Simulation summary

amorphous SiBCN with 8% H (modelled as Si28B24N54C8H10), reaction B-C + CH3OH → B-OCH3 + H-C of one molecule with one B-C bond, at one 1.6 Å bond picked as typical, with the attacked B bonded to 2 N and 1 C, and the leaving C to 4 B at angles of 108°, 118° and 119° to the bond, before the molecule comes by r2SCAN+rVV10 (remark: the glass is a bond-switching model) => Bader charge on B at the site of attack 2.16 e, atoms-in-molecules (AIM) net charge of the leaving carbon -2.48 e